r²SCAN predicts that orthorhombic CeSSe in Immm, no. 71 has an E_f of -2.0 eV per atom.

r²SCAN gives triclinic AlCa10NbO50Si10Ti8 in P-1, no. 2 an E_f of -3.3 eV per atom.

r²SCAN gives tetragonal BaInY in P4/nmm, no. 129 an E_f of -0.4 eV per atom.

r²SCAN gives cubic Ag3Pt in Pm-3m, no. 221 an E_f of 0.0 eV per atom.

r²SCAN predicts that monoclinic Ir2OY6 in P21/c, no. 14 has an E_f of -1.2 eV per atom.

r²SCAN predicts that orthorhombic Ag5Al5Mg2 in Pmmm, no. 47 has an E_f of 0.0 eV per atom.

r²SCAN predicts that trigonal AlKO4Ti in P31c, no. 159 has an E_f of -3.0 eV per atom.

r²SCAN predicts that monoclinic B5Ru3Sr2 in C2, no. 5 has an E_f of -0.4 eV per atom.

r2SCAN+rVV10 gives monoclinic Ag2Ba2CeSe5 in C2/m, no. 12 an E_f of -1.6 eV per atom.

r²SCAN gives La2RuZnC in P4/mmm an E_f of -0.3 eV per atom.

r2SCAN+rVV10 gives rhombohedral Ag3CsK2P2 in R-3m, no. 166 an E_f of -0.4 eV per atom.

r²SCAN predicts that KOsO4 in I41/a has an E_f of -1.4 eV per atom.

r2SCAN+U predicts that Co2Mn3Cr(PO4)6 in P1 has an E_f of -2.2 eV per atom.

r2SCAN+rVV10 gives C12H8F6O3 in P-1 an E_f of -0.7 eV per atom.

r²SCAN predicts that Zr2MnNi3 in P63/mmc has an E_f of -0.4 eV per atom.

r²SCAN predicts that rhombohedral CoS6Zr3 in R-3, no. 148 has an E_f of -1.6 eV per atom.